Relaxed structures from a DFT study of W on Si's site at the Si core of the basal 90° Shockley partial in SiC (P63mc)

They can include metastable forms and reference structures, such as a clean host or a free molecule. Learned potentials proposed many of the starting structures, and made any amorphous part.

The defect in the dipole's cell (C448Si447W, charge +1, net moment 1 μB), relaxed in r2SCAN:
896
Lattice="19.5527 -20.1928 -1.5565 17.7566 20.1928 1.5522 0 0 12.3107" pbc="T T T"
Si 8.974 -2.387 -0.185
C 8.889 -5.505 -0.063
Si 30.431 -2.092 -0.063
C 17.586 -17.962 -0.014
Si 19.378 -17.34 -0.009
C 19.458 -15.448 -0.01
Si 15.946 -14.789 -0.011
Si 21.247 -14.823 -0.011
C 15.972 -12.902 -0.011
C 21.284 -12.921 -0.013
Si 14.207 -12.273 -0.011
Si 19.513 -12.288 -0.012
Si 24.853 -12.312 -0.02
C 14.203 -10.401 -0.012
C 19.519 -10.396 -0.011
C 24.864 -10.398 -0.014
Si 12.428 -9.79 -0.014
Si 17.74 -9.765 -0.011
Si 23.079 -9.761 -0.012
Si 28.433 -9.763 -0.016
C 12.409 -7.917 -0.019
C 17.716 -7.873 -0.01
C 23.068 -7.851 -0.01
C 28.441 -7.826 -0.009
Si 8.882 -7.354 -0.035
Si 14.168 -7.283 -0.012
Si 19.483 -7.243 -0.01
Si 24.846 -7.212 -0.011
Si 30.238 -7.209 -0.018
C 14.126 -5.406 -0.009
C 19.429 -5.353 -0.008
C 24.808 -5.302 -0.006
C 30.265 -5.284 -0.024
Si 10.643 -4.887 -0.019
Si 5.41 -4.813 -0.022
Si 15.869 -4.749 -0.007
Si 21.19 -4.71 -0.01
Si 26.59 -4.659 0.001
Si 32.094 -4.688 -0.016
C 10.652 -3.056 -0.009
C 5.493 -2.927 -0.019
C 15.769 -2.857 0
C 21.073 -2.814 -0.013
C 32.196 -2.781 -0.029
C 26.486 -2.743 0.02
Si 13.984 -2.254 0.003
Si 3.794 -2.238 0.01
Si 19.252 -2.198 -0.006
Si 24.583 -2.119 -0.009
C 13.782 -0.366 0.027
C 19.05 -0.313 -0.003
C 36.019 -0.302 -0.006
C 4.058 -0.346 0.071
Si 5.936 0.243 0.122
Si 11.989 0.229 0.07
Si 27.182 0.525 0.364
Si 9.405 0.204 1.201
C 8.072 -3.029 1.362
Si 25.078 0.528 1.413
C 8.968 2.096 1.413
C 20.237 -17.979 1.533
C 22.122 -15.465 1.529
C 16.811 -15.43 1.527
Si 23.922 -14.851 1.522
Si 18.589 -14.806 1.527
C 13.326 -12.881 1.528
C 18.624 -12.911 1.527
C 23.954 -12.939 1.521
Si 16.858 -12.279 1.527
Si 22.178 -12.297 1.525
C 11.548 -10.411 1.526
C 16.859 -10.397 1.527
C 22.189 -10.396 1.527
C 27.539 -10.407 1.522
Si 9.771 -9.808 1.524
Si 15.082 -9.776 1.527
Si 20.405 -9.764 1.528
Si 25.759 -9.757 1.525
C 9.763 -7.944 1.511
C 15.06 -7.893 1.526
C 20.386 -7.864 1.529
C 25.76 -7.828 1.529
Si 11.527 -7.325 1.526
Si 16.819 -7.257 1.529
Si 22.159 -7.231 1.529
Si 27.547 -7.191 1.535
C 6.257 -5.457 1.515
C 11.507 -5.465 1.529
C 16.767 -5.372 1.531
C 22.108 -5.335 1.531
C 27.549 -5.236 1.546
Si 8.029 -4.878 1.457
Si 13.238 -4.787 1.529
Si 18.519 -4.727 1.531
Si 23.876 -4.684 1.532
Si 29.404 -4.669 1.532
C 2.893 -2.872 1.541
C 13.165 -2.896 1.541
C 18.405 -2.834 1.534
C 23.754 -2.787 1.533
C 29.574 -2.758 1.513
Si 6.374 -2.359 1.526
Si 11.394 -2.311 1.525
Si 16.602 -2.216 1.541
Si 21.914 -2.177 1.531
Si 33.139 -2.168 1.524
C 21.687 -0.294 1.53
C 33.371 -0.276 1.501
Si 19.884 0.329 1.54
Si 35.176 0.34 1.524
Si 29.981 0.44 1.529
C 14.38 2.178 1.55
C 19.722 2.22 1.542
Si 5.186 2.797 1.544
Si 10.752 2.757 1.515
Si 16.151 2.822 1.545
Si 21.464 2.866 1.54
Si 31.877 2.909 1.544
C 5.251 4.698 1.535
C 10.688 4.661 1.53
C 16.067 4.713 1.542
C 21.395 4.749 1.545
C 31.927 4.787 1.544
Si 7.058 5.307 1.508
Si 12.469 5.316 1.539
Si 17.836 5.356 1.542
Si 28.427 5.459 1.549
C 7.078 7.231 1.526
C 12.444 7.228 1.54
C 17.798 7.251 1.543
C 23.118 7.28 1.547
C 28.426 7.321 1.543
Si 10.655 7.854 1.537
Si 16.013 7.87 1.542
Si 21.341 7.887 1.544
Si 26.65 7.915 1.548
C 10.658 9.775 1.541
C 16.007 9.765 1.543
C 21.329 9.764 1.542
C 26.643 9.775 1.538
Si 14.231 10.402 1.543
Si 19.558 10.395 1.543
Si 24.867 10.382 1.54
C 24.865 12.249 1.535
C 14.253 12.31 1.546
C 19.573 12.286 1.544
Si 16.044 12.929 1.545
Si 21.349 12.898 1.542
C 16.099 14.825 1.548
C 21.391 14.78 1.542
Si 17.898 15.449 1.548
Si 16.268 17.996 1.55
W 27.653 -2.121 1.606
C 11.154 -0.421 1.592
C 1.35 -0.316 1.551
C 16.387 -0.331 1.558
Si 3.158 0.303 1.567
Si 14.566 0.285 1.583
C 3.357 2.195 1.551
C 30.101 2.308 1.559
C 24.915 2.377 1.553
Si 26.666 2.986 1.604
C 26.667 4.839 1.575
Si 23.145 5.403 1.551
C 18.012 17.346 1.554
C 6.747 -0.523 1.758
C 28.217 -0.198 1.76
C 8.278 -0.527 2.471
Si 8.808 -2.358 2.905
Si 8.881 -7.341 3.045
C 8.877 -5.481 3.02
Si 10.616 -4.832 3.049
C 24.395 -0.237 3.007
C 30.835 -0.239 3.023
Si 7.943 2.719 2.971
C 7.955 4.643 3.026
C 17.581 -17.962 3.067
Si 19.374 -17.339 3.07
C 19.456 -15.447 3.067
Si 15.954 -14.778 3.068
Si 21.244 -14.822 3.066
C 15.978 -12.896 3.067
C 21.283 -12.921 3.065
Si 14.209 -12.275 3.069
Si 19.511 -12.288 3.066
Si 24.855 -12.313 3.058
C 14.205 -10.404 3.067
C 19.518 -10.396 3.067
C 24.866 -10.398 3.063
Si 12.43 -9.794 3.064
Si 17.739 -9.767 3.067
Si 23.081 -9.76 3.066
Si 28.433 -9.762 3.063
C 12.416 -7.927 3.059
C 17.715 -7.875 3.068
C 23.07 -7.848 3.068
C 28.441 -7.825 3.073
Si 14.17 -7.284 3.063
Si 19.482 -7.244 3.069
Si 24.85 -7.209 3.07
Si 30.238 -7.209 3.075
C 14.129 -5.407 3.064
C 19.427 -5.354 3.071
C 24.815 -5.295 3.071
C 30.266 -5.285 3.085
Si 5.411 -4.819 3.065
Si 15.868 -4.747 3.07
Si 21.187 -4.711 3.071
Si 32.1 -4.696 3.075
Si 26.597 -4.65 3.1
C 5.498 -2.941 3.072
C 10.574 -2.937 3.056
C 15.765 -2.853 3.078
C 21.067 -2.818 3.072
C 32.211 -2.8 3.084
C 26.476 -2.711 3.149
Si 3.789 -2.248 3.08
Si 13.975 -2.248 3.085
Si 19.25 -2.199 3.074
Si 24.607 -2.114 3.062
Si 30.463 -2.099 3.088
C 13.696 -0.365 3.14
C 3.976 -0.35 3.11
C 19.041 -0.315 3.073
C 36.008 -0.3 3.076
Si 5.769 0.24 3.146
Si 0.513 0.323 3.094
Si 17.24 0.312 3.086
Si 22.537 0.364 3.052
Si 32.586 0.37 3.054
C 6.071 2.131 3.067
C 11.661 2.121 3.086
C 17.068 2.205 3.082
C 22.351 2.247 3.082
C 32.72 2.261 3.078
Si 2.493 2.831 3.093
Si 13.451 2.783 3.089
Si 18.821 2.844 3.079
Si 24.068 2.928 3.101
Si 34.497 2.876 3.078
Si 29.287 3.007 3.097
C 13.377 4.682 3.08
C 18.74 4.73 3.081
C 24.031 4.797 3.1
C 29.302 4.853 3.084
Si 9.759 5.279 3.064
Si 15.156 5.336 3.082
Si 20.498 5.374 3.083
Si 25.782 5.443 3.107
Si 31.074 5.441 3.083
C 9.758 7.21 3.074
C 15.122 7.24 3.081
C 20.463 7.261 3.082
C 25.77 7.308 3.091
Si 7.978 7.862 3.069
Si 13.333 7.86 3.081
Si 18.683 7.878 3.081
Si 23.993 7.903 3.086
Si 29.31 7.92 3.083
C 13.332 9.769 3.082
C 18.672 9.765 3.082
C 23.983 9.768 3.08
Si 11.555 10.418 3.081
Si 16.9 10.399 3.082
Si 22.211 10.389 3.081
C 11.57 12.346 3.084
C 16.92 12.298 3.084
C 22.217 12.269 3.08
Si 18.702 12.917 3.083
Si 23.99 12.867 3.073
Si 13.37 12.951 3.083
C 18.756 14.807 3.086
C 13.415 14.855 3.084
Si 20.543 15.427 3.084
Si 15.231 15.468 3.086
C 15.34 17.367 3.087
Si 18.918 17.98 3.094
Si 11.818 0.22 3.187
C 27.535 2.371 3.153
Si 27.907 0.581 3.501
Si 8.34 0.213 4.293
C 8.058 -3.008 4.496
Si 29.998 0.547 4.494
C 8.797 2.082 4.502
C 20.235 -17.978 4.607
C 22.122 -15.464 4.603
C 16.807 -15.433 4.606
Si 18.587 -14.808 4.607
Si 23.922 -14.85 4.596
C 13.323 -12.889 4.607
C 18.623 -12.913 4.606
C 23.954 -12.938 4.597
Si 16.857 -12.28 4.607
Si 22.178 -12.296 4.602
C 11.549 -10.411 4.603
C 16.858 -10.397 4.607
C 22.189 -10.395 4.605
C 27.538 -10.408 4.599
Si 9.772 -9.809 4.599
Si 15.082 -9.774 4.605
Si 20.406 -9.763 4.606
Si 25.759 -9.757 4.603
C 9.764 -7.947 4.584
C 15.059 -7.891 4.604
C 20.388 -7.862 4.607
C 25.758 -7.83 4.608
Si 11.526 -7.323 4.589
Si 16.819 -7.257 4.606
Si 22.162 -7.227 4.608
Si 27.542 -7.187 4.616
C 6.258 -5.464 4.597
C 11.505 -5.459 4.582
C 16.766 -5.372 4.609
C 22.114 -5.329 4.609
C 27.533 -5.247 4.63
Si 8.021 -4.869 4.556
Si 13.244 -4.798 4.603
Si 18.518 -4.727 4.61
Si 23.885 -4.674 4.612
Si 29.339 -4.608 4.609
C 2.896 -2.866 4.621
C 13.179 -2.918 4.613
C 18.403 -2.834 4.613
C 23.774 -2.771 4.613
C 29.336 -2.625 4.595
Si 11.413 -2.364 4.626
Si 6.378 -2.3 4.608
Si 16.603 -2.217 4.617
Si 21.922 -2.173 4.61
Si 33.149 -2.171 4.615
C 1.365 -0.317 4.641
C 16.401 -0.331 4.624
C 21.684 -0.293 4.582
C 33.371 -0.279 4.61
Si 14.591 0.287 4.64
Si 19.882 0.329 4.603
Si 35.172 0.341 4.619
Si 25.11 0.39 4.604
C 3.371 2.189 4.635
C 14.396 2.181 4.623
C 19.717 2.22 4.617
C 24.958 2.283 4.633
C 30.15 2.395 4.625
Si 10.683 2.685 4.598
Si 5.206 2.782 4.628
Si 16.158 2.825 4.621
Si 21.458 2.867 4.618
Si 31.902 2.943 4.62
C 10.655 4.621 4.61
C 5.258 4.688 4.615
C 16.071 4.715 4.619
C 21.392 4.75 4.621
C 26.664 4.831 4.65
C 31.944 4.811 4.62
Si 7.065 5.294 4.587
Si 12.452 5.296 4.616
Si 17.839 5.357 4.62
Si 23.139 5.415 4.627
Si 28.427 5.45 4.633
C 7.081 7.223 4.604
C 12.436 7.217 4.617
C 17.799 7.252 4.62
C 23.115 7.288 4.624
C 28.426 7.315 4.624
Si 10.653 7.854 4.614
Si 16.014 7.87 4.62
Si 21.339 7.89 4.622
Si 26.651 7.914 4.627
C 10.657 9.776 4.618
C 16.007 9.766 4.62
C 21.327 9.766 4.62
C 26.643 9.773 4.616
Si 14.231 10.404 4.62
Si 19.557 10.396 4.621
Si 24.868 10.384 4.617
C 14.252 12.313 4.622
C 19.572 12.286 4.622
C 24.866 12.253 4.612
Si 16.044 12.93 4.623
Si 21.348 12.897 4.62
C 16.099 14.826 4.625
C 21.39 14.778 4.621
Si 17.898 15.451 4.626
C 18.011 17.349 4.632
Si 16.265 17.996 4.63
Si 27.374 -2.056 4.704
C 6.595 -0.403 4.687
Si 3.185 0.298 4.667
Si 26.667 2.975 4.68
C 11.023 -0.534 4.836
C 26.89 -0.233 4.805
C 9.482 -0.555 5.513
Si 8.974 -2.387 5.97
C 17.585 -17.964 6.142
Si 19.377 -17.341 6.147
C 19.458 -15.448 6.145
Si 15.942 -14.793 6.145
Si 21.246 -14.824 6.144
C 15.97 -12.904 6.144
C 21.284 -12.921 6.142
Si 14.206 -12.273 6.144
Si 19.512 -12.288 6.144
Si 24.853 -12.311 6.135
C 14.203 -10.402 6.143
C 19.519 -10.396 6.144
C 24.864 -10.398 6.141
Si 12.428 -9.79 6.142
Si 17.74 -9.766 6.144
Si 23.082 -9.758 6.143
Si 28.433 -9.764 6.139
C 12.409 -7.917 6.136
C 17.716 -7.873 6.145
C 23.072 -7.845 6.146
C 28.442 -7.832 6.146
Si 8.882 -7.354 6.12
Si 14.167 -7.283 6.143
Si 19.484 -7.243 6.146
Si 24.853 -7.202 6.147
Si 30.236 -7.207 6.138
C 8.889 -5.505 6.092
C 14.126 -5.406 6.146
C 19.428 -5.352 6.148
C 30.261 -5.286 6.132
Si 10.643 -4.887 6.136
Si 5.411 -4.813 6.134
Si 15.868 -4.748 6.149
Si 21.189 -4.709 6.148
Si 32.087 -4.69 6.143
C 10.652 -3.056 6.146
C 5.493 -2.927 6.136
C 21.07 -2.813 6.149
C 32.169 -2.783 6.137
Si 30.384 -2.106 6.129
C 24.229 -0.262 6.106
C 30.656 -0.217 6.088
Si 22.481 0.351 6.131
Si 32.512 0.375 6.13
C 11.688 2.122 6.141
Si 7.954 2.723 6.09
C 7.959 4.646 6.125
Si 9.76 5.283 6.144
Si 7.978 7.862 6.146
C 24.823 -5.286 6.152
Si 26.612 -4.624 6.191
C 15.768 -2.857 6.156
Si 13.983 -2.254 6.158
Si 3.795 -2.238 6.166
Si 19.252 -2.198 6.152
Si 24.624 -2.116 6.171
C 13.782 -0.366 6.182
C 4.059 -0.346 6.226
C 19.049 -0.313 6.154
C 36.018 -0.303 6.151
Si 11.989 0.229 6.226
Si 0.508 0.324 6.168
Si 17.234 0.312 6.167
C 6.101 2.14 6.183
C 17.065 2.204 6.163
C 22.344 2.245 6.152
C 32.705 2.258 6.157
C 27.517 2.352 6.229
Si 2.49 2.834 6.167
Si 13.463 2.795 6.153
Si 18.821 2.842 6.159
Si 24.062 2.934 6.156
Si 34.489 2.871 6.159
Si 29.271 2.951 6.18
C 13.381 4.689 6.155
C 18.74 4.729 6.16
C 24.028 4.8 6.159
C 29.294 4.82 6.17
Si 15.159 5.339 6.156
Si 20.499 5.373 6.161
Si 25.781 5.443 6.182
Si 31.066 5.428 6.161
C 9.759 7.212 6.151
C 15.124 7.241 6.158
C 20.463 7.261 6.161
C 25.769 7.308 6.167
Si 13.335 7.859 6.155
Si 18.683 7.878 6.16
Si 23.993 7.902 6.163
Si 29.31 7.921 6.16
C 13.334 9.767 6.157
C 18.672 9.765 6.16
C 23.983 9.768 6.157
Si 11.557 10.413 6.158
Si 16.899 10.399 6.16
Si 22.211 10.389 6.158
C 11.575 12.334 6.162
C 16.92 12.298 6.161
C 22.217 12.268 6.157
Si 13.373 12.947 6.163
Si 18.702 12.918 6.161
Si 23.991 12.865 6.152
C 13.422 14.849 6.167
C 18.756 14.808 6.164
Si 20.543 15.429 6.163
Si 15.233 15.466 6.166
C 15.347 17.365 6.171
Si 18.92 17.98 6.175
C 26.557 -2.688 6.257
Si 5.936 0.243 6.278
Si 27.166 0.54 6.538
Si 9.405 0.204 7.356
C 8.073 -3.029 7.518
Si 8.03 -4.878 7.612
Si 25.073 0.534 7.562
C 8.968 2.096 7.568
C 20.237 -17.979 7.688
C 22.122 -15.466 7.684
C 16.809 -15.431 7.683
Si 23.922 -14.852 7.677
Si 18.588 -14.807 7.682
C 13.326 -12.882 7.684
C 18.624 -12.912 7.682
C 23.954 -12.939 7.676
Si 16.857 -12.28 7.682
Si 22.179 -12.296 7.68
C 11.548 -10.411 7.682
C 16.858 -10.398 7.682
C 22.189 -10.395 7.682
C 27.539 -10.409 7.677
Si 9.771 -9.808 7.679
Si 15.082 -9.776 7.682
Si 20.406 -9.763 7.683
Si 25.759 -9.757 7.68
C 9.763 -7.944 7.666
C 15.059 -7.894 7.681
C 20.387 -7.863 7.685
C 25.76 -7.832 7.684
Si 11.527 -7.325 7.681
Si 16.819 -7.257 7.684
Si 22.161 -7.228 7.685
Si 27.547 -7.193 7.689
C 6.257 -5.458 7.671
C 11.507 -5.465 7.684
C 16.766 -5.372 7.687
C 22.112 -5.332 7.686
C 27.556 -5.27 7.701
Si 13.238 -4.787 7.684
Si 18.517 -4.727 7.687
Si 23.882 -4.679 7.689
Si 29.385 -4.658 7.686
C 2.894 -2.872 7.696
C 13.165 -2.896 7.697
C 18.402 -2.834 7.69
C 23.765 -2.784 7.691
C 29.456 -2.759 7.685
Si 6.375 -2.359 7.681
Si 11.394 -2.311 7.681
Si 16.601 -2.216 7.697
Si 21.924 -2.176 7.689
Si 33.126 -2.172 7.681
C 11.154 -0.421 7.747
C 1.351 -0.317 7.706
C 16.387 -0.331 7.714
C 21.688 -0.294 7.687
C 33.369 -0.28 7.658
Si 3.158 0.303 7.723
Si 14.566 0.285 7.738
Si 19.886 0.329 7.696
Si 35.172 0.338 7.681
Si 29.933 0.399 7.683
C 3.357 2.194 7.706
C 14.38 2.178 7.705
C 19.723 2.22 7.697
C 30.087 2.289 7.715
C 24.911 2.384 7.708
Si 5.186 2.797 7.699
Si 10.752 2.757 7.67
Si 16.151 2.822 7.701
Si 21.465 2.866 7.696
Si 31.864 2.898 7.7
C 5.251 4.698 7.69
C 10.688 4.661 7.685
C 16.067 4.713 7.697
C 21.395 4.748 7.701
C 26.666 4.845 7.73
C 31.923 4.781 7.699
Si 7.058 5.307 7.663
Si 12.469 5.316 7.694
Si 17.836 5.356 7.698
Si 23.145 5.403 7.707
Si 28.426 5.46 7.704
C 7.078 7.231 7.681
C 12.444 7.228 7.695
C 17.798 7.251 7.698
C 23.119 7.281 7.703
C 28.426 7.322 7.698
Si 10.655 7.853 7.692
Si 16.013 7.87 7.698
Si 21.341 7.887 7.7
Si 26.65 7.916 7.704
C 10.658 9.774 7.696
C 16.007 9.765 7.698
C 21.329 9.764 7.698
C 26.643 9.775 7.694
Si 14.231 10.402 7.698
Si 19.558 10.395 7.698
Si 24.867 10.382 7.695
C 24.865 12.249 7.69
C 14.253 12.309 7.701
C 19.573 12.286 7.699
Si 16.044 12.929 7.701
Si 21.349 12.898 7.697
C 16.099 14.824 7.704
C 21.391 14.779 7.698
Si 17.897 15.449 7.704
C 18.012 17.346 7.711
Si 16.268 17.995 7.709
Si 27.664 -2.093 7.764
Si 26.662 2.993 7.759
C 6.747 -0.523 7.913
C 28.161 -0.241 7.894
C 8.278 -0.527 8.626
Si 8.808 -2.358 9.061
Si 7.943 2.719 9.127
C 17.581 -17.962 9.221
Si 19.374 -17.339 9.224
C 19.456 -15.447 9.222
Si 15.953 -14.779 9.222
Si 21.244 -14.822 9.221
C 15.977 -12.896 9.223
C 21.283 -12.92 9.219
Si 14.209 -12.275 9.223
Si 19.511 -12.288 9.221
Si 24.855 -12.314 9.213
C 14.205 -10.404 9.222
C 19.518 -10.396 9.222
C 24.866 -10.4 9.218
Si 12.43 -9.795 9.22
Si 17.739 -9.767 9.222
Si 23.082 -9.759 9.22
Si 28.434 -9.764 9.218
C 12.416 -7.927 9.215
C 17.715 -7.875 9.223
C 23.073 -7.847 9.223
C 28.443 -7.833 9.227
Si 8.881 -7.341 9.201
Si 14.17 -7.284 9.218
Si 19.483 -7.244 9.223
Si 24.854 -7.204 9.222
Si 30.236 -7.208 9.229
C 8.877 -5.481 9.175
C 14.129 -5.407 9.219
C 19.427 -5.354 9.225
C 24.826 -5.291 9.223
C 30.263 -5.287 9.238
Si 5.411 -4.819 9.22
Si 10.616 -4.832 9.204
Si 15.868 -4.747 9.226
Si 21.188 -4.711 9.224
Si 32.093 -4.697 9.228
Si 26.616 -4.629 9.225
C 5.499 -2.941 9.228
C 10.574 -2.937 9.211
C 15.764 -2.854 9.233
C 21.065 -2.818 9.223
C 32.188 -2.8 9.232
C 26.567 -2.694 9.224
Si 3.79 -2.248 9.235
Si 13.974 -2.248 9.241
Si 19.25 -2.2 9.228
Si 24.669 -2.123 9.196
Si 30.421 -2.109 9.218
C 19.041 -0.316 9.228
C 36.009 -0.301 9.23
C 24.407 -0.241 9.158
C 30.826 -0.247 9.173
Si 0.513 0.322 9.248
Si 17.241 0.312 9.241
Si 22.546 0.36 9.205
Si 32.572 0.365 9.207
C 6.071 2.131 9.222
C 11.661 2.121 9.241
C 17.068 2.205 9.237
C 22.353 2.245 9.237
C 32.715 2.257 9.232
Si 2.493 2.831 9.248
Si 13.451 2.783 9.245
Si 18.822 2.844 9.234
Si 34.492 2.873 9.232
Si 29.28 3.003 9.248
C 7.955 4.643 9.181
C 13.377 4.682 9.235
C 18.74 4.73 9.236
C 29.301 4.852 9.238
Si 9.759 5.279 9.22
Si 15.156 5.336 9.237
Si 20.499 5.374 9.238
Si 31.072 5.439 9.237
C 9.759 7.209 9.23
C 15.122 7.239 9.237
C 20.463 7.261 9.238
C 25.77 7.309 9.247
Si 7.978 7.861 9.224
Si 13.333 7.86 9.236
Si 18.683 7.878 9.237
Si 23.993 7.903 9.242
Si 29.31 7.92 9.238
C 13.332 9.768 9.238
C 18.672 9.765 9.237
C 23.983 9.768 9.235
Si 11.554 10.418 9.236
Si 16.9 10.398 9.237
Si 22.211 10.389 9.236
C 11.569 12.345 9.239
C 16.92 12.297 9.239
C 22.217 12.269 9.235
Si 18.702 12.917 9.239
Si 23.99 12.867 9.229
Si 13.369 12.95 9.238
C 18.757 14.807 9.241
C 13.414 14.852 9.239
Si 20.543 15.427 9.239
Si 15.228 15.467 9.241
C 15.334 17.366 9.243
Si 18.92 17.979 9.249
C 13.696 -0.366 9.295
C 3.976 -0.35 9.265
Si 5.769 0.24 9.301
Si 11.818 0.22 9.342
C 27.529 2.375 9.305
Si 24.068 2.929 9.257
C 24.031 4.798 9.257
Si 25.782 5.444 9.264
Si 27.881 0.566 9.598
Si 8.34 0.213 10.448
Si 29.978 0.549 10.626
C 9.764 -7.946 10.739
Si 11.526 -7.323 10.745
C 11.505 -5.459 10.737
Si 8.021 -4.869 10.711
C 8.058 -3.008 10.651
C 23.78 -2.774 10.741
C 21.69 -0.294 10.737
C 8.797 2.082 10.658
Si 7.065 5.294 10.743
C 20.236 -17.977 10.762
C 22.122 -15.464 10.758
C 16.809 -15.432 10.761
Si 18.588 -14.808 10.762
Si 23.922 -14.85 10.752
C 13.323 -12.888 10.762
C 18.624 -12.912 10.761
C 23.954 -12.938 10.752
Si 16.858 -12.279 10.762
Si 22.178 -12.297 10.757
C 11.549 -10.411 10.759
C 16.858 -10.397 10.762
C 22.189 -10.396 10.759
C 27.539 -10.408 10.755
Si 9.772 -9.809 10.754
Si 15.082 -9.774 10.76
Si 20.406 -9.763 10.76
Si 25.759 -9.758 10.757
C 15.059 -7.891 10.759
C 20.387 -7.862 10.762
C 25.758 -7.833 10.762
Si 16.819 -7.257 10.761
Si 22.162 -7.228 10.761
Si 27.543 -7.189 10.763
C 6.258 -5.464 10.752
C 16.766 -5.372 10.764
C 22.114 -5.33 10.762
C 27.534 -5.254 10.772
Si 13.244 -4.798 10.759
Si 18.518 -4.727 10.765
Si 23.886 -4.678 10.756
Si 29.34 -4.608 10.761
C 2.896 -2.866 10.776
C 13.179 -2.918 10.768
C 18.403 -2.835 10.767
C 29.34 -2.627 10.76
Si 11.413 -2.364 10.781
Si 6.378 -2.3 10.764
Si 16.603 -2.217 10.772
Si 21.926 -2.175 10.752
Si 33.151 -2.171 10.754
Si 27.373 -2.065 10.805
C 6.595 -0.403 10.843
C 1.365 -0.317 10.796
C 16.401 -0.331 10.779
C 33.371 -0.279 10.76
Si 3.185 0.298 10.822
Si 14.591 0.287 10.795
Si 19.885 0.329 10.758
Si 35.171 0.341 10.771
Si 25.115 0.388 10.752
C 3.372 2.189 10.79
C 14.396 2.181 10.778
C 19.718 2.22 10.772
C 24.959 2.281 10.789
C 30.146 2.394 10.776
Si 10.683 2.685 10.754
Si 5.206 2.782 10.783
Si 16.158 2.825 10.776
Si 21.459 2.865 10.773
Si 31.899 2.942 10.772
Si 26.67 2.972 10.831
C 10.655 4.62 10.765
C 5.258 4.688 10.77
C 16.071 4.715 10.775
C 21.393 4.749 10.777
C 26.664 4.83 10.806
C 31.943 4.811 10.774
Si 12.452 5.296 10.771
Si 17.839 5.357 10.775
Si 23.139 5.415 10.783
Si 28.427 5.449 10.787
C 7.081 7.223 10.759
C 12.436 7.217 10.773
C 17.799 7.251 10.776
C 23.115 7.288 10.78
C 28.426 7.315 10.779
Si 10.653 7.854 10.769
Si 16.014 7.87 10.775
Si 21.339 7.89 10.777
Si 26.651 7.914 10.782
C 10.658 9.774 10.773
C 16.007 9.766 10.776
C 21.327 9.766 10.775
C 26.643 9.772 10.772
Si 14.231 10.404 10.775
Si 19.558 10.396 10.776
Si 24.868 10.384 10.773
C 14.252 12.312 10.777
C 19.572 12.285 10.777
C 24.866 12.253 10.767
Si 16.044 12.93 10.777
Si 21.348 12.897 10.775
C 16.099 14.825 10.779
C 21.39 14.778 10.776
Si 17.897 15.451 10.78
C 18.012 17.349 10.786
Si 16.265 17.996 10.782
C 11.023 -0.534 10.991
C 26.895 -0.24 10.951
C 9.482 -0.555 11.668
C 30.656 -0.203 12.236
Si 7.954 2.723 12.245
C 24.237 -0.263 12.261
Si 0.508 0.324 12.322
Si 17.235 0.312 12.321
Si 22.483 0.353 12.286
Si 32.519 0.382 12.278
C 6.101 2.141 12.339
C 11.688 2.122 12.297
C 17.065 2.204 12.318
C 22.345 2.245 12.309
C 32.708 2.263 12.31
Si 2.49 2.834 12.322
Si 13.464 2.795 12.308
Si 18.821 2.842 12.314
Si 24.065 2.932 12.311
Si 34.492 2.873 12.313
Si 29.275 2.953 12.328
C 7.959 4.646 12.281
C 13.381 4.689 12.311
C 18.74 4.729 12.315
C 24.029 4.799 12.316
C 29.295 4.821 12.325
Si 9.76 5.282 12.299
Si 15.159 5.339 12.312
Si 20.499 5.373 12.316
Si 25.782 5.44 12.338
Si 31.067 5.429 12.315
C 9.759 7.212 12.307
C 15.124 7.241 12.313
C 20.463 7.261 12.316
C 25.77 7.306 12.324
Si 7.979 7.862 12.301
Si 13.335 7.859 12.311
Si 18.682 7.878 12.315
Si 23.993 7.902 12.319
Si 29.31 7.921 12.315
C 13.334 9.767 12.313
C 18.672 9.765 12.315
C 23.983 9.768 12.313
Si 11.556 10.413 12.313
Si 16.899 10.399 12.315
Si 22.211 10.389 12.314
C 11.575 12.334 12.317
C 16.92 12.298 12.316
C 22.217 12.268 12.313
Si 13.373 12.947 12.318
Si 18.702 12.918 12.316
Si 23.991 12.865 12.308
C 13.422 14.849 12.32
C 18.756 14.808 12.318
Si 20.543 15.429 12.318
Si 15.233 15.466 12.319
C 15.349 17.365 12.32
Si 18.92 17.98 12.329
C 27.521 2.346 12.384
